rev-vdW-DF2 predicts that the H-elimination step cyclo[CCH₂CH₂CH(O)CHCH₂CH₂CH]* → cyclo[CCH(O)CH₂CH₂CCHCH₂CH₂]* + H* on an Rh(111) slab has a C–H distance in the transition state, breaking bond of 1.55 Å, an imaginary frequency of the transition state (magnitude, rigid slab) of 729 cm-1, a transition-state net Bader charge of the adsorbate of -0.66 e and a zero-point energy contribution to the forward activation barrier of -0.11 eV.

rev-vdW-DF2 gives the H-elimination step cyclo[CH₂CH₂CH₂CH₂CHCH]* → cyclo[CH₂CH₂CH₂CHCHCH]* + H* on an W(110) slab a C–H distance in the transition state, breaking bond of 1.55 Å, an imaginary frequency of the transition state (magnitude, rigid slab) of 941 cm-1, a transition-state net Bader charge of the adsorbate of -0.94 e and a zero-point energy contribution to the forward activation barrier of -0.14 eV.

rev-vdW-DF2 predicts that the reaction chd* → cyclo[CH2CHCHCHCHCH]* + H* on Ru(10-11) (chd: 1,3-cyclohexadiene) has a C–H distance in the transition state, breaking bond of 1.39 Å, an imaginary frequency of the transition state (magnitude, rigid slab) of 476 cm-1 and a transition-state net Bader charge of the adsorbate of -0.34 e.

rev-vdW-DF2 predicts that the reaction Co(Me-amd)2* → Co(CH3NC(CH3)NCH2)(Me-amd)* + H* on Co/Si-terminated CoSi(100) precovered with 6.4 Cl per nm² (1.56 nm² cell, Me-amd: N,N'-dimethylacetamidinate) has a C–H distance in the transition state, breaking bond of 1.67 Å, an imaginary frequency of the transition state (magnitude, rigid slab) of 876 cm-1, a transition-state net Bader charge of the adsorbate of -0.51 e and a zero-point energy contribution to the forward activation barrier of -0.19 eV.

rev-vdW-DF2 predicts that the conversion of adsorbed CH₃C(CH)N and adsorbed oxygen into adsorbed CH₃C(C)N and adsorbed OH on Co(0001) has a C–H distance in the transition state, breaking bond of 1.47 Å, a d(H–O) at the transition state for the incipient bond of 1.25 Å, an imaginary frequency of the transition state (magnitude, rigid slab) of 1589 cm-1, a transition-state net Bader charge of the adsorbate of -1.75 e and a zero-point energy contribution to the forward activation barrier of -0.14 eV.

rev-vdW-DF2 gives the elementary step CH₃CCCCH₃* → CH₃CCCCH₂* + H* at the Co/Si-terminated (110) surface of CoSi₂ a C–H distance in the transition state, breaking bond of 1.56 Å, an imaginary frequency of the transition state (magnitude, rigid slab) of 815 cm-1, a transition-state net Bader charge of the adsorbate of -2.09 e and a zero-point energy contribution to the forward activation barrier of -0.13 eV.

rev-vdW-DF2 gives CH₂NH₂* → CHNH₂* + H* on the Si-terminated (10-11) surface of hexagonal MoSi₂ a C–H distance in the transition state, breaking bond of 1.53 Å, an imaginary frequency of the transition state (magnitude, rigid slab) of 1048 cm-1, a transition-state net Bader charge of the adsorbate of -1.01 e and a zero-point energy contribution to the forward activation barrier of -0.17 eV.

rev-vdW-DF2 predicts that the reaction HCO* → CO* + H* on Al/Ni-terminated NiAl(110) has a C–H distance in the transition state, breaking bond of 1.43 Å, an imaginary frequency of the transition state (magnitude, rigid slab) of 509 cm-1, a transition-state net Bader charge of the adsorbate of -0.66 e and a zero-point energy contribution to the forward activation barrier of -0.16 eV.

rev-vdW-DF2 predicts that the reaction Ni(acac)* → Ni(CH3C(O)CHC(CH2)O)* + H* on Ni(111) (acac: acetylacetonate) has a C–H distance in the transition state, breaking bond of 1.45 Å, an imaginary frequency of the transition state (magnitude, rigid slab) of 830 cm-1, a transition-state net Bader charge of the adsorbate of -0.29 e and a zero-point energy contribution to the forward activation barrier of -0.19 eV.

rev-vdW-DF2 predicts that the reaction MoH2(EtCp)2* → MoH2(cyclo[C(CH2CH2)CHCHCHCH])(EtCp)* + H* on Mo(110) (remark: it probably has a faster way to split) has a C–H distance in the transition state, breaking bond of 1.54 Å, an imaginary frequency of the transition state (magnitude, rigid slab) of 1079 cm-1, a transition-state net Bader charge of the adsorbate of -1.84 e and a zero-point energy contribution to the forward activation barrier of -0.18 eV.

rev-vdW-DF2 gives cyclo[CCHCHCHCH]* → cyclo[CCCHCHCH]* + H* on Al/Rh-terminated RhAl(110) a C–H distance in the transition state, breaking bond of 1.59 Å, an imaginary frequency of the transition state (magnitude, rigid slab) of 768 cm-1, a transition-state net Bader charge of the adsorbate of -1.29 e and a zero-point energy contribution to the forward activation barrier of -0.14 eV.

rev-vdW-DF2 predicts that the reaction Ir(acac)(CO)2* → Ir(CH3C(O)CC(CH3)O)(CO)2* + H* on Ir(111) precovered with 1.2 acac per nm² (1.61 nm² cell, acac: acetylacetonate) has a C–H distance in the transition state, breaking bond of 1.46 Å, an imaginary frequency of the transition state (magnitude, rigid slab) of 687 cm-1, a transition-state net Bader charge of the adsorbate of -0.34 e and a zero-point energy contribution to the forward activation barrier of -0.18 eV.

rev-vdW-DF2 predicts that CH₃C(CH₂)CH₃(a) → CH₃C(CH₂)CH₂(a) + H(a) on the Cu(111) facet has a C–H distance in the transition state, breaking bond of 1.78 Å, an imaginary frequency of the transition state (magnitude, rigid slab) of 764 cm-1, a transition-state net Bader charge of the adsorbate of -0.25 e and a zero-point energy contribution to the forward activation barrier of -0.21 eV.

rev-vdW-DF2 predicts that the reaction cyclo[CH2CHCHCHCHCH]* → C6H6* + H* on Si-terminated C49-TiSi2(021) (axes a < c < b) has a C–H distance in the transition state, breaking bond of 1.27 Å, an imaginary frequency of the transition state (magnitude, rigid slab) of 235 cm-1, a transition-state net Bader charge of the adsorbate of 0.04 e and a zero-point energy contribution to the forward activation barrier of -0.12 eV.

rev-vdW-DF2 gives the elementary step CH₃CHO* → CH₃CO* + H* at the Al/Co-terminated (110) surface of CoAl a C–H distance in the transition state, breaking bond of 1.47 Å, an imaginary frequency of the transition state (magnitude, rigid slab) of 507 cm-1 and a transition-state net Bader charge of the adsorbate of -1.02 e.

rev-vdW-DF2 predicts that the elementary step cyclo[CH₂CH₂CH₂CH₂CH]* → cyclo[CH₂CH₂CH₂CHCH]* + H* on ScSi(010) (Sc/Si termination, lattice parameters c < a < b) (remark: the program warned about an electronic state) has a C–H distance in the transition state, breaking bond of 1.72 Å, an imaginary frequency of the transition state (magnitude, rigid slab) of 502 cm-1, a transition-state net Bader charge of the adsorbate of -0.72 e and a zero-point energy contribution to the forward activation barrier of -0.16 eV.

rev-vdW-DF2 predicts that the reaction CH2N* → HCN* + H* on Si-terminated PtSi(011) (axes b < a < c) has a C–H distance in the transition state, breaking bond of 1.91 Å, an imaginary frequency of the transition state (magnitude, rigid slab) of 473 cm-1, a transition-state net Bader charge of the adsorbate of -0.86 e and a zero-point energy contribution to the forward activation barrier of -0.17 eV.

rev-vdW-DF2 predicts that the reaction Me-amd* → CH3NC(CH3)NCH2* + H* on Al/Ir-terminated IrAl(110) (Me-amd: N,N'-dimethylacetamidinate) has a C–H distance in the transition state, breaking bond of 1.40 Å, an imaginary frequency of the transition state (magnitude, rigid slab) of 720 cm-1, a transition-state net Bader charge of the adsorbate of -0.80 e and a zero-point energy contribution to the forward activation barrier of -0.15 eV.

rev-vdW-DF2 gives CH₂C(CH₂)N(a) → CH₂C(CH)N(a) + H(a) on the Al-terminated (001) face of θ-CuAl₂ (remark: the surface itself rearranges) a C–H distance in the transition state, breaking bond of 1.77 Å, an imaginary frequency of the transition state (magnitude, rigid slab) of 497 cm-1, a transition-state net Bader charge of the adsorbate of -2.93 e and a zero-point energy contribution to the forward activation barrier of -0.21 eV.

rev-vdW-DF2 gives CH₂CNCH₂* → CH₂CNCH* + H* on the Al-terminated RuAl(100) surface (remark: the barrier may be too low, as DFT didn't follow the whole path) a C–H distance in the transition state, breaking bond of 1.73 Å, an imaginary frequency of the transition state (magnitude, rigid slab) of 461 cm-1, a transition-state net Bader charge of the adsorbate of -2.55 e and a zero-point energy contribution to the forward activation barrier of -0.23 eV.

rev-vdW-DF2 gives the elementary step CHNH₂* → CNH₂* + H* at the Al/Sc-terminated (111) surface of Al₃Sc a C–H distance in the transition state, breaking bond of 1.61 Å, an imaginary frequency of the transition state (magnitude, rigid slab) of 685 cm-1, a transition-state net Bader charge of the adsorbate of -1.36 e and a zero-point energy contribution to the forward activation barrier of -0.17 eV.

rev-vdW-DF2 gives the formation of HCO* and H* from HCHO* on the Mo/N-terminated β-Mo₂N(001) slab a C–H distance in the transition state, breaking bond of 1.72 Å, an imaginary frequency of the transition state (magnitude, rigid slab) of 695 cm-1, a transition-state net Bader charge of the adsorbate of -1.12 e and a zero-point energy contribution to the forward activation barrier of -0.11 eV.

rev-vdW-DF2 gives the reaction (Cp)* → cyclo[CCHCHCHCH]* + H* on Ni-terminated δ-Ni2Si(100) (axes b < a < c) a C–H distance in the transition state, breaking bond of 1.82 Å, an imaginary frequency of the transition state (magnitude, rigid slab) of 530 cm-1, a transition-state net Bader charge of the adsorbate of -0.39 e and a zero-point energy contribution to the forward activation barrier of -0.09 eV.

rev-vdW-DF2 gives the reaction CH3NCH2* → CH3NCH* + H* on N/Ti-terminated TiN(100) a C–H distance in the transition state, breaking bond of 1.83 Å, an imaginary frequency of the transition state (magnitude, rigid slab) of 450 cm-1, a transition-state net Bader charge of the adsorbate of -0.32 e and a zero-point energy contribution to the forward activation barrier of -0.12 eV.

rev-vdW-DF2 predicts that the reaction C2H4* → CH2CH* + H* on Ru/Si-terminated CsCl-type RuSi(110) has a C–H distance in the transition state, breaking bond of 1.70 Å, an imaginary frequency of the transition state (magnitude, rigid slab) of 626 cm-1, a transition-state net Bader charge of the adsorbate of -0.36 e and a zero-point energy contribution to the forward activation barrier of -0.16 eV.

rev-vdW-DF2 predicts that the reaction CH2CH* → C2H2* + H* on Si-terminated Mo3Si(110) has a C–H distance in the transition state, breaking bond of 1.72 Å, an imaginary frequency of the transition state (magnitude, rigid slab) of 738 cm-1, a transition-state net Bader charge of the adsorbate of -1.35 e and a zero-point energy contribution to the forward activation barrier of -0.17 eV.